[r2SCAN+rVV10//rev-vdW-DF2] reaction Sc(N(CH3)2)3(g) + SiH3Cl(g) → ScSi(s) + 3 CH3NCH2(g) + 5/2 H2(g) + HCl(g) (remark: this method missed its lab check, putting depositions too far uphill): reaction energy without zero-point or thermal corrections = 3.78 eV, reaction free energy at 200 °C with each gas at 1 bar = 0.46 eV, reaction free energy at 300 °C with each gas at 1 bar = -0.12 eV, reaction free energy at 400 °C with each gas at 1 bar = -0.71 eV
[PBEsol on rescaled r2SCAN geometries] Al3Ir [P63/mmc], suspended 0.63 nm diameter [0001]-oriented nanowire, 16 atoms per repeat, as Al12Ir4, 300 K, current along the wire (remark: not checked against measurements; partly reconstructed from the ideal cut): ballistic conductance at E − EF = -0.2 eV = 2.42 G₀, ballistic conductance at E − EF = -0.1 eV = 2.64 G₀, ballistic conductance at E − EF = +0.1 eV = 2.57 G₀, ballistic conductance at E − EF = +0.2 eV = 1.88 G₀